formula	symmetry	case	theory	result
Ba-Pt-Cu compound BaPt3Cu2	P6/mmm	-	MACE-MPA-0 (machine-learned potential)	bulk elastic modulus 115 GPa
silver indium selenide (AgInSe2)	P42/m	uniaxial [100] strain of +1%	vdW-DF2	orientationally averaged effective hole mass (harmonic average) 1.408 mₑ